Computed values

r2SCAN+rVV10//rev-vdW-DF2 gives the reaction Ni(Me-amd)2* + H* → Ni(Me-amd)* + HMe-amd* on Ni/Si-terminated NiSi(010) (axes b < a < c) (HMe-amd: N,N'-dimethylacetamidine, Me-amd: N,N'-dimethylacetamidinate) (remark: this method puts whole depositions too far uphill; the surface itself rearranges) a ΔEr (each adsorbed species calculated separately) of -0.90 eV.

rev-vdW-DF2 gives Al(CH3CH(CH2)CH3)3 adsorbed on Al-terminated θ-CuAl2(001) precovered with 7.1 Cl per nm² (1.83 nm² cell) (remark: this method missed its lab check on clean surfaces; the surface itself rearranges; it may split as it lands; an adsorbed state may be short-lived; it binds differently on the clean surface) a change in adsorption energy relative to the clean surface (positive = weaker binding) of 0.21 eV.

HSE06 on r2SCAN geometries predicts that a Zn atom (bonded to 4 O at 1.98 to 2.04 Å) (the higher in coupling of 2 such) in amorphous Ga-Zn oxide (Ga:Zn = 1:5) (defect-free, quenched sample 6) (remark: such values missed their lab check; a learned potential made the glass) has a ⁶⁷Zn quadrupolar coupling constant C_Q of 36.9 MHz.

rev-vdW-DF2//r2SCAN+rVV10 predicts that the etch step (*O)Si(OH)3 + H2O(g) → *OH + Si(OH)4(g) (H2O breaking the last Si-O back bond; once the site has reacted with 2 H2O) on (101) face of α-cristobalite SiO2 carrying 4.9 NH2 per nm² (1.63 nm² cell) (remark: r2SCAN+rVV10 missed its lab check on barriers; a lower path may exist; the surface is metastable, as it has a lower form) has a reaction barrier measured from the adsorbed initial state of 1.65 eV, a TS energy relative to isolated reactants of 1.00 eV and a reverse activation energy relative to the adsorbed products of 1.65 eV.

rev-vdW-DF2 gives the reaction Ti(Cp)* → Ti(cyclo[CCHCHCHCH])* + H* on Si/Ti-terminated Ti5Si3(0001) (remark: this method puts whole depositions too far uphill; the program warned about an electronic state) a ΔEr (each adsorbed species calculated separately) of -0.74 eV.

r2SCAN ΔSCF on HSE06 geometries gives a Si atom (bonded to 2 O at 1.65 Å, 1 B at 1.98 Å and 1 Si at 2.41 Å; bonded to the added B; 0.5 Å into the amorphous SiO2 from the interface) at a Si dangling bond (backed by three Si, a centre of the Pb family) with B in place of the Si (charge 0; 1.2 Å into the Si from the interface) in a stack of structural model 3 of SiO2 on (001)-oriented Si (remark: atoms' shifts narrowly missed their lab check; one small model of the interface; the frozen core made Si's shifts 12% too large in test molecules) a Si 2p chemical shift relative to the same atom in the absence of the defect of -0.08 eV.

RPBE predicts that θ-CuAl2(001)/WC-type TaN(0001) coincidence interface with Al and N terminations respectively, Cl on an Al site (one solute atom per 1.08 nm², matched at 3:15 surface cells, rotated by 15°, TaN strained by 0.1% and -3.7%) (remark: not checked against measurements; an idealized interface, with no sites tried inside the TaN; may depend strongly on the coverage; the solute relaxes over 1 Å off that site) has a solute binding energy at the most stable site relative to a substitutional site in bulk CuAl2, negative if bound of -1.67 eV.

HISS predicts that aluminum substituting for zinc near the interface of amorphous Al2O3 on amorphous InGaZn4O7 (2.4 Å into the amorphous InGaZn4O7 from interface 2, at a site bonded to 4 O, Fermi level at the VBM of amorphous InGaZn4O7, against fcc Al and hcp Zn) (remark: one site in one model; a hybrid's energy for a metal is a doubtful reference; not checked against measurements) has a ΔHf (q = +1) of -6.77 eV.

DD-r2SCAN predicts that a Mn dopant on a Sn site in rutile SnO2 (net spin 3 μB at charge 0 and 4 μB at charge -1) (remark: such values missed their lab check) has a classical (Franck-Condon) emission energy for radiative electron capture at charge 0 of 0.11 eV, an optical ionization energy (vertical) for electron detrapping from charge -1 of 2.42 eV, a vertical emission energy for radiative hole capture at charge state -1 of 1.57 eV and an E_opt (vertical), hole photoionization to the valence band from charge 0 of 3.88 eV.

r2SCAN ΔSCF predicts that interstitial Au in zinc-blende GaAs (space group F-43m) (charge +1, atom: Ga with 4 As at 2.40 to 2.68 Å and 1 Au at 2.54 Å, 2.5 Å from the defect) (remark: such values missed their lab check, which had only other elements; one k-point can split like atoms by about 0.3 eV) has a change in gallium 2p binding energy from its perfect-crystal value of 0.37 eV, an initial-state contribution to the Ga 2p core-level shift relative to the perfect crystal of 0.41 eV and a final-state contribution to the Ga 2p core-level shift relative to the perfect crystal of -0.04 eV.

RPBE ΔSCF on r2SCAN+rVV10 geometries predicts that a surface Ta atom (bonded to 3 N and H, and to C and Si of the adsorbate; level with the adsorbate-free surface's top heavy atom; one of 2 alike) beside reacted SiMe3Cl (split into C2H6Si (on Ta), CH3 (on Ta) and Cl (on Ta)) on bare θ-TaN(0001), ending in Ta (coverage 1.12 per nm²) (remark: its lab check passed, but had no case like this; the surface is metastable, as it has a lower form; other products may be lower) has a Ta 4f7/2 binding energy shift relative to the substrate peak of -0.67 eV.

transition-state theory on RPBE with r2SCAN+rVV10's prefactor predicts that a single Mn adatom on Mo(110) under 3% of biaxial tension (remark: not checked against measurements) has a hopping rate per path in the easiest direction at 25 °C of 1.3e+08 s⁻¹, a hopping rate per path in the easiest direction at 100 °C of 9.1e+08 s⁻¹, a hopping rate per path in the easiest direction at 250 °C of 8.5e+09 s⁻¹ and a hopping rate per path in the easiest direction at 400 °C of 2.9e+10 s⁻¹.

PBEsol at r2SCAN's lattice gives Si on Hf's site next to a vacancy of Hf in monoclinic HfO2 (space group P21/c) (charge -3, C1 symmetry, local vibrational mode: the 3rd highest of 3, mainly a stretch of O-Si) (remark: its lab check passed, but had no case like this; may lie within the host's longitudinal optical band) a vibrational frequency in the harmonic approximation of 840 cm-1.

DFT-r2SCAN gives Al3Pd2 (space group P-3m1, #164) (D513 structure, in shear on (0001) along [-12-10], other stresses relaxed) (remark: the indices depend on the axes' setting, which may be turned 180° about c from the usual one) a frequency of the softest non-translational phonon mode in a small supercell under 17.5% shear strain (negative values denote imaginary modes) of 2.32 THz.

r2SCAN+rVV10//rev-vdW-DF2 predicts that the reaction AlH3(N(CH3)3)* → AlH2(N(CH3)3)* + H* on Al-terminated Al3Ti(110) precovered with 15.0 F per nm² (1.4 nm² cell) (remark: the same calculation in rev-vdW-DF2 missed its lab check on clean surfaces' barriers; the layer has a lower arrangement that the search missed; the barrier may be far too high, as the path may not begin at the reactant's lowest pose; the surface itself rearranges; counts from the reactant's rearranged layer; the top may be too high, as its layer is in a higher form than the reactant's; may include a further rebuilding of the surface; any barrier to entering the layer is left out) has an apparent activation barrier, referenced to the gas-phase reactant of 0.24 eV.

DFT-r2SCAN gives diffusion of the pair of substitutional Si and a vacancy on Al sites along the Σ3 (111)[1-10] symmetric tilt grain boundary in CsCl-type RhAl (remark: not checked against measurements) a migration barrier along [1-10] of 2.08 eV, a migration barrier along [11-2] of 2.08 eV, a migration barrier along the easiest direction, referenced to bulk of -0.28 eV and a migration barrier in the easiest direction minus the bulk's, plus the segregation energy of -1.48 eV.

DFT-r2SCAN predicts that Zn0.67Mg0.33O:In with compensating cation vacancies, layered hexagonal with the layers fixed flat, cation-site fractions 12.5% In and 6.25% vacant (stress-free, one quasi-random Zn23Mg16In6O48 cell) (remark: the same calculation in HSE06 missed its lab check) has a calculated band gap Eg (counting any defect levels) of 1.6 eV.

HSE06-D3//r2SCAN+rVV10 predicts that MoCl5 on bare wurtzite-structured ZnO(10-10) (coverage 0.75 per nm², intact) (remark: not checked against measurements; a bond of the surface opens) has an adsorption energy E_ads (negative = exothermic) of -3.82 eV.

HISS predicts that a complex of an Al dopant on a Si site and an O dopant on a N site in beta-Si3N4 (space group P63/m, #176) (on the N site with 3 Si neighbours at a mean 1.73 Å, net spin 0 μB at charge 0 and 1 μB at charge -1) (remark: one charge is never the lowest (negative U); one vibration describes it poorly; such barriers missed their lab check, and real ones can be far lower) has a height of the crossing point above the initial-state minimum in the configuration coordinate diagram, hole capture at q = -1 of 1.80 eV.

RPBE gives a near-interface Ga dangling bond with three N back-bonds at SiO2 on both polar faces of GaN (0.7 Å into the GaN from interface 1, the Ga face, (0001), of GaN against SiO2, total charge 0, reaction: among the atoms of Ga-H + H′2, a step that breaks Ga-O, Ga-H and H-H and forms Ga-H and H-H) (remark: one path at one site in one model; a more direct path may be much lower; the products have a lower arrangement; not checked against measurements) an energy of the transition state relative to the final state of 0.21 eV.

ωB97M-V/SMD//B3LYP-D4 predicts that Ge–Si bond cleavage in GeH(SiH3)2-SiH3 (a cluster model of SiGe) by NH2O⁻ in aqueous solution (3 further explicit waters, etchant at 1 mol/L, direct path with no adduct) (remark: this method missed its lab check) has an electronic complexation energy (reactant complex minus separated reactants) of -34.5 kJ/mol, an Eel(INT, bond broken, new group on the center) − Eel(separated reactants) of 55.3 kJ/mol, a second-TS electronic energy referenced to the separated reactants, Ge-O forms and H transfer of 88.1 kJ/mol and a ΔE_elec of the product complex vs. separated reactants of -20.7 kJ/mol.

DD-r2SCAN gives Rh on Ti's site in rutile TiO2 (space group P42/mnm) (net spin 2 μB at charge +1 and 1 μB at charge 0, in a metastable form at charge +1 and 0) (remark: depends on the cell's size; such values missed their lab check) a full width at half maximum of the emission band at 0 K for electron capture at charge +1 of 0.47 eV.

DFT-PBEsol predicts that the band of the antisymmetric deformation of CH3 bonded to Al (2 modes per cell) at the reacting site after the step AlMe2(OiPr) → AlMe(OiPr)* + Me* on bare Ru(0001) (1.0 nm² cell) (remark: such values missed their lab check in r2SCAN+rVV10; the product may have lower forms) has an ω_harm (intensity-weighted mean) of 1363 cm-1.

G0W0@ωB97X-D3(BJ)//ωB97X-D3(BJ) predicts that gaseous Fe(iPr-amd) (name: (N,N'-diisopropylacetamidinato)iron) (remark: not checked against measurements; a ground state's spin is unsure) has an EB of occupied level 7 (numbered from the HOMO, degenerate levels grouped) of 10.7 eV, an EB of occupied level 8 (numbered from the HOMO, degenerate levels grouped) of 11.1 eV, an EB of occupied level 9 (numbered from the HOMO, degenerate levels grouped) of 11.3 eV, an EB of occupied level 10 (numbered from the HOMO, degenerate levels grouped) of 11.7 eV, an EB of occupied level 11 (numbered from the HOMO, degenerate levels grouped) of 12.1 eV and an EB of occupied level 12 (numbered from the HOMO, degenerate levels grouped) of 12.5 eV.

DFT-HSE06 gives a complex of a Pt substitutional and a Sn substitutional in Si (charge -1, spin 1/2, about C1 symmetry, nucleus: Si with 4 Si at 2.36 to 2.37 Å, 3.83 Å from the atom with the most spin, mean of 2 alike) (remark: sensitive to the k-mesh) an integrated spin magnetization in the atom's Voronoi volume of 0.036 electrons, a s-orbital spin population in the atom's PAW sphere of 0.004 electrons, a p-projected spin magnetization within the atom's PAW sphere of 0.009 electrons and a d contribution to the site's PAW-sphere spin magnetisation of 0.003 electrons.

r2SCAN+rVV10//rev-vdW-DF2 gives solid Cu4Ni2(dmae)4(acac)2(OH)2Cl4 (molecular crystal, space group P21/c, 2 formula units per primitive cell) (remark: the same calculation in rev-vdW-DF2 missed its lab check on differences between like compounds; the crystal's electronic state is unsure) a sublimation energy excluding zero-point and thermal contributions of 255.4 kJ/mol and an enthalpy of sublimation at 298 K, estimated as the static sublimation energy minus 2RT of 250.4 kJ/mol.

DD-RSH-CAM + a hydrogenic model with r2SCAN's band mass gives a Cd dopant on a Ga site in luzonite Ga0.75Al0.25As (space group P-43m, #215) (an ordered alloy) (remark: this method missed its lab check) an ε(0/-1) − Ev of 0.04 eV and an Ec − ε(0/-1) of 1.85 eV.

PW6B95-D3(BJ)//ωB97X-D3(BJ) predicts that the precursor complex for the gas-phase SnCl2 + SiHCl → Sn(SiHCl2)Cl insertion (singlet) (remark: not checked against measurements) has a relative enthalpy at 298 K (vs. separated reactants) of -120.9 kJ/mol.

DFT-HSE06 predicts that a nitrogen dangling bond with two Al neighbours and one Ga neighbour plus an added F atom, near the interface of SiO2 grown on the polar faces of Al0.25Ga0.75N (1.0 Å into the Al0.25Ga0.75N from interface 2, the N face, (000-1), of Al0.25Ga0.75N against SiO2) (remark: one site in one model; the site was built around H, so may be tight; a lower structure may be missing; the passivant doesn't stay bonded at the defect; the defect moves or rebonds away from this site; not checked against measurements) has a binding energy Eb referenced to an isolated F atom, positive for a bound state, with the defect charge unchanged at -1 of 1.75 eV and an energy released on binding a free F atom with the Fermi level at the bottom of the Al0.25Ga0.75N conduction band of 3.18 eV.

DFT-r2SCAN gives a Sc dopant on a W site in WSi2 (space group I4/mmm, #139) (remark: not checked against measurements; may not be converged with the cell's size) a dissolution energy of Sc with elemental bulk Sc and W as reference states of 1.10 eV.

r2SCAN + harmonic transition-state theory gives C migration by the interstitial mechanism in Pd2Si (space group P-62m) (in the fastest direction, along [001]) (remark: not checked against measurements; one saddle of the network is mostly a move of host atoms, with an assumed prefactor; one hop wasn't confirmed by a DFT saddle, so a barrier may be higher) a log₁₀ D (D in m²/s) at 100 °C of -24.3, a log₁₀ D (D in m²/s) at 400 °C of -16.3, a log₁₀ D (D in m²/s) at 800 °C of -12.6, an Arrhenius activation energy Ea of diffusion at 400 °C of 1.33 eV and a log10 of the diffusion pre-exponential factor D0 (m²/s) at 400 °C of -6.4.

DFT-r2SCAN gives polar orthorhombic (Pca21) ZrO2 with Lu on 6.25% of the cation sites and compensating vacancies on 1.56% of the O sites (clamped to the polar phase's (111) plane at -2% biaxial strain, in its own lowest orientation, one quasi-random Zr30Lu2O63 cell) (remark: not checked against measurements) a pseudocubic short-axis length of 5.057 Å, an intermediate pseudo-cubic cell parameter of 5.090 Å and a pseudocubic long-axis length of 5.240 Å.